First-principles data

Within r2SCAN + spin-orbit coupling, holes in mohite (Cu$_2$S$_3$Sn) (remark: The undoped crystal's own electrons and holes change the coefficient by 10 μV/K or more up to 10¹⁹ per cm³ at 300 K, up to 10²⁰ at 600 K and up to 10²⁰ at 900 K, and the second set's often at heavier doping and lower temperature too. Those values, of which some even have their sign reversed, hang on the gap, and on giving electrons and holes the same relaxation time. r2SCAN usually makes a gap too narrow. HSE06 gives these bands a gap of 0.57 eV) is found to have a Seebeck coefficient at 300 K (doping 1e+18 per cm³) of -7 μV/K, a Seebeck coefficient at 300 K (doping 1e+19 per cm³) of 118 μV/K, a Seebeck coefficient at 300 K (doping 1e+20 per cm³) of 143 μV/K and a Seebeck coefficient at 300 K (doping 1e+21 per cm³) of 67 μV/K.